Simulation summary

Q: What does LAK ΔSCF on r2SCAN geometries give for an O atom (of a hydroxyl; neighbours Zn at 2.04 Å (which has 4 O), Zn at 2.12 Å (5 O), Zn at 2.34 Å (4 O); H at 0.995 Å; 1.0 Å from the defect) at interstitial H (charge -1; as a hydroxyl; nearest metals Zn at 2.3 Å, Zn at 2.4 Å, Zn at 2.5 Å, Ga at 2.5 Å and Zn at 2.7 Å) in amorphous Ga-Zn oxide (Ga:Zn = 1:5) (remark: a learned potential made the glass; metals trap two of the electrons, and in HSE06 such forms are almost never as stable as charge +1; includes a lasting rearrangement of the glass; without the cell's charged background, about 0.2 eV higher per unit of positive charge)?
A: The O 1s core-level binding energy shift relative to the O average in the defect-free film is 0.68 eV.

Task: estimate the PBEsol ΔSCF on HSE06 geometries result for an O atom (bonded to 3 Zr at 2.07 to 2.23 Å; 3.2 Å from the defect's centre; 5.9 Å into the amorphous ZrO2 from the other interface) at an O vacancy (charge 0; 5.7 Å into the amorphous ZrO2 from the interface) in a stack of amorphous Al2O3 capped with amorphous ZrO2 (remark: atoms' shifts narrowly missed their lab check; one small model of the interface; includes a wider rearrangement of the stack).
Answer: O 1s core-level shift (CLS) referenced to the same atom in the defect-free cell 0.05 eV, initial-state O 1s binding energy shift relative to the same atom in the defect-free structure 0.06 eV and final-state (screening) contribution to the O 1s binding energy shift relative to the same atom in the defect-free structure -0.01 eV

Q: What does PBEsol ΔSCF on HSE06 geometries give for an O atom (bonded to 2 Si at 1.62 to 1.65 Å with an angle of 150°; 3.2 Å from the defect's centre; 0.7 Å into the amorphous SiO2 from the interface) at a Si dangling bond (backed by three O) (charge 0; spin moment 1 μB; 3.2 Å into the amorphous SiO2 from the interface) in a stack of SiO2 on the (001) surface of Si0.5Ge0.5 constrained in plane to the silicon lattice (remark: atoms' shifts narrowly missed their lab check; one small model of the interface; the alloy is an ordered stand-in; the mean of any spin-split line)?
A: The EB − ⟨EB⟩ for O 1s (average taken inside the amorphous SiO2 without the defect) is -0.65 eV.

Q: What does HSE06 ΔSCF give for an O atom (bonded to 1 O at 1.43 Å and 1 Si at 1.65 Å with an angle of 107°; bonded to the added O; 1.2 Å into the amorphous SiO2 from the interface) at interstitial O (charge 0; 1.6 Å into the amorphous SiO2 from the interface) in a stack of amorphous SiO2 on amorphous InGaZnO4 (remark: atoms' shifts narrowly missed their lab check; one small model of the interface)?
A: The O 1s core-level shift (CLS) referenced to the same atom in the defect-free cell is 1.37 eV.

Task: estimate the r2SCAN ΔSCF result for an O atom (neighbours Ga at 1.83 Å (which has 4 O), Ga at 1.85 Å (4 O), In at 2.53 Å (6 O); 2.79 Å from the defect) at an O vacancy (charge +2; the missing O was bonded to 1 In and 3 Ga; nearest metals Ga at 1.8 Å, Ga at 2.3 Å, In at 2.8 Å, Ga at 3.2 Å and Ga at 3.5 Å) in indium gallium oxide (amorphous, 1 In per 2 Ga) (remark: not checked against measurements; a learned potential made the glass; without the cell's charged background, about 0.2 eV higher per unit of positive charge).
Answer: O 1s core-level binding energy shift relative to the O average in the defect-free film -0.19 eV

Q: What does HSE06 ΔSCF give for an O atom (bonded to 1 H at 0.99 Å and 2 Al at 1.78 to 1.79 Å; bonded to the added H; 2.1 Å into the amorphous Al2O3 from the interface) at interstitial H (charge +1; 1.5 Å into the amorphous Al2O3 from the interface) in a stack of Al2O3 on Si(001) (remark: atoms' shifts narrowly missed their lab check; one small model of the interface)?
A: The EB − ⟨EB⟩ for O 1s (average taken inside the amorphous Al2O3 without the defect) is 2.48 eV.

Q: What does HSE06 ΔSCF on r2SCAN geometries give for a Cu_Si center in sinoite (disilicon dinitride oxide) (charge -3, atom: O with 1 Si at 1.55 Å and 1 Cu at 2.03 Å, 2.0 Å from the defect) (remark: such values missed their lab check)?
A: The ΔBE(O 1s) vs. defect-free bulk is -4.96 eV.

Task: estimate the LAK ΔSCF on r2SCAN geometries result for an O atom (bonded to 1 Si at 1.60 Å and 1 Ti at 1.82 Å with an angle of 155°; bonded to the added Ti; 3.8 Å into the amorphous SiO2 from the electrode's outer plane) at Ti on Si's site (2.6 Å into the amorphous SiO2 from the electrode's outer plane) in a stack of amorphous SiO2 sandwiched between Ru(0001) electrodes with 1.1 additional O atoms/nm² (remark: atoms' shifts narrowly missed their lab check; one small model of the interface).
Answer: O 1s core-level shift (CLS) referenced to the same atom in the defect-free cell -1.34 eV

Q: What does r2SCAN ΔSCF give for an O atom (neighbours In at 2.06 Å (which has 6 O), In at 2.07 Å (6 O), In at 2.08 Å (6 O); 3.86 Å from the defect) at an O vacancy holding one H (charge -1; as H on metal; the missing O was bonded to 1 In and 3 Zn; nearest metals Zn at 1.9 Å, Zn at 2.1 Å, Zn at 2.1 Å, In at 2.2 Å and Zn at 3.1 Å) in indium zinc oxide (amorphous, 1 In per 3 Zn) (remark: not checked against measurements; a learned potential made the glass; it may ionize in a larger cell; metals trap two of the electrons, and in HSE06 such forms are almost never as stable as charge +1; without the cell's charged background, about 0.2 eV higher per unit of positive charge)?
A: The O 1s core-level binding energy shift relative to the O average in the defect-free film is -0.52 eV.

Q: What does HSE06 ΔSCF give for an O atom (bonded to 1 Si at 1.57 Å and 1 Hf at 2.00 Å with an angle of 152°; 3.1 Å from the defect's centre; 1.5 Å into the amorphous SiO2 from the interface) at an O vacancy with added 2 H (charge -2; 1.2 Å into the monoclinic HfO2 from the interface) in a stack of m-HfO2(001)/a-SiO2 heterostructure (remark: atoms' shifts narrowly missed their lab check; one small model of the interface; includes this model's interface dipole)?
A: The O 1s BE shift vs. the mean BE inside defect-free m-HfO2 is -0.79 eV.

Task: estimate the PBEsol ΔSCF on HSE06 geometries result for an O atom (bonded to 3 Al at 1.77 to 1.94 Å; 4.7 Å from the defect's centre; 3.6 Å into the amorphous Al2O3 from the interface) at an O vacancy with added 2 H (charge +4; 0.1 Å into the amorphous InGaZn4O7 from the interface) in a stack of amorphous InGaZn4O7 capped with amorphous Al2O3 (remark: atoms' shifts narrowly missed their lab check; one small model of the interface; includes a wider rearrangement of the stack; the passivant doesn't stay bonded at the defect).
Answer: EB − ⟨EB⟩ for O 1s (average taken inside the amorphous Al2O3 without the defect) 0.76 eV, O 1s ΔBE (initial-state part, ref. mean BE inside a-Al2O3 without the defect) 0.81 eV and final-state relaxation component of the oxygen 1s photoemission shift from the average line inside the amorphous Al2O3 before the defect is introduced -0.05 eV

Task: estimate the PBEsol ΔSCF on r2SCAN+rVV10 geometries result for an O atom (in CHO2Ru; bonded to C and Ru; accepting an H bond from O; one of 2 alike) of the adsorbed product of the step O-Ru(C5H5)* + HCOOH → O-Ru(O2CH)* + CpH (earlier: RuCp2 binds at O-H and loses Cp as CpH) on low-cristobalite SiO2 (101) facet terminated by single silanols at 4.9/nm² (coverage 0.61 × 10¹⁴ cm⁻²) (remark: not checked against measurements; the product may have lower forms).
Answer: O 1s binding energy shift relative to O bonded to C in gas-phase HCOOH -0.57 eV

Q: What does RPBE ΔSCF on r2SCAN+rVV10 geometries give for an O atom (bonded to C and Si) of intact adsorbed SiPh(OMe)3 on bare Mo(110) slab (coverage 0.65 × 10¹⁴ cm⁻²) (remark: not checked against measurements; the hole is probably overscreened in this small cell; a charge-transfer final state, so the main line may lie higher)?
A: The core-level O 1s binding-energy shift (relative to O bonded to C and Si in gaseous SiPh(OMe)3, after adding the adsorbate-free surface's work function) is -0.14 eV.

Q: What does r2SCAN ΔSCF on HSE06 geometries give for an O atom (bonded to 1 Si at 1.53 Å; 0.0 Å from the defect's centre; 5.4 Å into the amorphous SiO2 from the interface) at an O dangling bond (backed by one Si) (charge -1; 5.4 Å into the amorphous SiO2 from the interface) in a stack of SiO2/Si(001) under 1.5% biaxial compressive strain (remark: atoms' shifts narrowly missed their lab check; one small model of the interface)?
A: The O 1s core-level shift (CLS) referenced to the same atom in the defect-free cell is -5.27 eV.

Task: estimate the r2SCAN ΔSCF result for an O atom (neighbours Ga at 1.87 Å (which has 4 O), Ga at 1.95 Å (4 O), Zn at 2.07 Å (4 O), Zn at 2.16 Å (4 O); 2.89 Å from the defect) at an O vacancy (charge +2; the missing O was bonded to 3 Zn; nearest metals Zn at 2.1 Å, Zn at 2.7 Å, Zn at 2.7 Å, Ga at 3.2 Å and Zn at 3.3 Å) in gallium zinc oxide (amorphous, 1 Ga per 2 Zn) (remark: not checked against measurements; a learned potential made the glass; includes a lasting rearrangement of the glass; without the cell's charged background, about 0.2 eV higher per unit of positive charge).
Answer: O 1s core-level binding energy shift relative to the O average in the defect-free film 0.68 eV

Task: estimate the HSE06 ΔSCF result for an O atom (bonded to 1 H at 0.97 Å and 2 Si at 1.76 to 1.87 Å; bonded to the added H; 1.0 Å into the amorphous SiO2 from the interface at the Si face (0001) of 4H-SiC) at a regular C-C bond with added 2 H (charge +2; 0.1 Å into the 4H-SiC from the interface at the Si face (0001) of 4H-SiC) in a stack of 4H-SiC/SiO2 heterostructure formed on the polar faces (model no. 4) (remark: atoms' shifts narrowly missed their lab check; one small model of the interface; a bond of the stack has broken; the named bond stays whole, and another breaks).
Answer: O 1s core-level shift (CLS) referenced to the same atom in the defect-free cell 4.13 eV

Q: What does PBEsol ΔSCF on r2SCAN geometries give for an O atom (bonded to 1 W at 1.96 Å and 2 Hf at 2.04 to 2.36 Å; 2.4 Å from the defect's centre; 2.2 Å into the monoclinic HfO2(010) from the electrode's outer plane) at interstitial O (1.3 Å outside the electrode's outer plane) in a stack of monoclinic HfO2(010) film with W(110) top and bottom electrodes and 5.6 × 10¹⁴ cm⁻² of extra oxygen (remark: atoms' shifts narrowly missed their lab check; one small model of the interface)?
A: The O 1s core-level shift (CLS) referenced to the same atom in the defect-free cell is -0.20 eV, the initial-state O 1s binding energy shift relative to the same atom in the defect-free structure is -0.22 eV and the final-state (screening) contribution to the O 1s binding energy shift relative to the same atom in the defect-free structure is 0.02 eV.

Task: estimate the LAK ΔSCF on r2SCAN geometries result for an O atom (of a hydroxyl; neighbours Ga at 1.88 Å (which has 4 O), In at 2.21 Å (6 O); H at 1.000 Å; 1.0 Å from the defect) at interstitial H (charge +1; as a hydroxyl; nearest metals Ga at 2.3 Å, In at 2.6 Å, Ga at 2.8 Å, Ga at 2.8 Å and Ga at 2.9 Å) in amorphous In-Ga-Zn oxide (In:Ga:Zn = 1:2:1) (remark: a learned potential made the glass; without the cell's charged background, about 0.2 eV higher per unit of positive charge).
Answer: O 1s core-level binding energy shift relative to the O average in the defect-free film 1.69 eV

Task: estimate the LAK ΔSCF on r2SCAN geometries result for an O atom (neighbours Ga at 1.83 Å (which has 4 O), Ga at 1.85 Å (4 O); 3.94 Å from the defect) at an O vacancy holding one H (charge -1; as H on metal; the missing O was bonded to 3 Ga; nearest metals Ga at 1.4 Å, Ga at 1.7 Å, Ga at 2.1 Å, Ga at 3.1 Å and Ga at 3.5 Å) in amorphous Ga2O3 (remark: not checked against measurements; a learned potential made the glass; metals trap two of the electrons; without the cell's charged background, about 0.2 eV higher per unit of positive charge).
Answer: O 1s core-level binding energy shift relative to the O average in the defect-free film -0.51 eV

Task: estimate the r2SCAN ΔSCF result for an O atom (neighbours Ga at 1.96 Å (which has 5 O), In at 2.19 Å (6 O), In at 2.19 Å (5 O), In at 2.32 Å (7 O); 3.99 Å from the defect) at an O vacancy with one H 2.6 Å away (charge -1; as H on metal; the missing O was bonded to 3 In and 1 Zn; the metals nearest to the vacant site are Ga at 1.7 Å, In at 1.7 Å, In at 2.5 Å, In at 2.9 Å and Zn at 3.2 Å) in amorphous In-Ga-Zn oxide (In:Ga:Zn = 4:1:1) (remark: not checked against measurements; a learned potential made the glass; metals trap two of the electrons, and in HSE06 such forms are almost never as stable as charge +1; without the cell's charged background, about 0.2 eV higher per unit of positive charge).
Answer: O 1s core-level binding energy shift relative to the O average in the defect-free film -0.44 eV

Task: estimate the RPBE ΔSCF on r2SCAN+rVV10 geometries result for an O atom (in C6H5CoO; bonded to C, and to Cu of the surface) of the adsorbed product of the step CoCp(CO)2 → Co(C5H5)(CO)* + CO* on bare Cu(100) slab (coverage 0.99 × 10¹⁴ cm⁻²) (remark: not checked against measurements; the product may have lower forms).
Answer: ΔEB(O 1s) + Φ(adsorbate-free surface), relative to gaseous (C5H5)Co(CO)2, O bonded to C -3.06 eV

Q: What does LAK ΔSCF on r2SCAN geometries give for an O atom (of a hydroxyl; neighbours Zn at 2.00 Å (which has 4 O), In at 2.24 Å (5 O), In at 2.52 Å (5 O); H at 0.992 Å; 0.99 Å from the defect) at an O vacancy holding two H (charge +2; as one H on metal and a hydroxyl; the missing O was bonded to 3 In and 1 Zn; nearest metals In at 2.1 Å, In at 2.2 Å, Zn at 2.7 Å, In at 2.7 Å and Zn at 2.9 Å) in non-crystalline In–Ga–Zn oxide with [In]:[Ga]:[Zn] = 3:1:1 (remark: a learned potential made the glass; without the cell's charged background, about 0.2 eV higher per unit of positive charge)?
A: The O 1s core-level binding energy shift relative to the O average in the defect-free film is 1.41 eV.

Q: What does LAK ΔSCF on r2SCAN geometries give for an O atom (neighbours Ga at 1.85 Å (which has 4 O), In at 2.03 Å (4 O), In at 2.18 Å (5 O); 2.21 Å from the defect) at an O vacancy (charge +2; the missing O was bonded to 3 In and 1 Ga; nearest metals In at 2.2 Å, In at 2.3 Å, In at 2.5 Å, Ga at 2.6 Å and Ga at 3.1 Å) in non-crystalline In–Ga–Zn oxide with [In]:[Ga]:[Zn] = 2:1:3 (remark: not checked against measurements; a learned potential made the glass; without the cell's charged background, about 0.2 eV higher per unit of positive charge)?
A: The O 1s core-level binding energy shift relative to the O average in the defect-free film is 0.51 eV.

Q: What does HSE06 ΔSCF on r2SCAN geometries give for an Al_Ti-Y_Ti pair in anatase titanium dioxide (charge -2, atom: O with 1 Ti at 1.82 Å, 1 Al at 1.85 Å and 1 Y at 2.10 Å, 1.9 Å from the defect) (remark: such values missed their lab check)?
A: The ΔBE(O 1s) vs. defect-free bulk is -0.38 eV.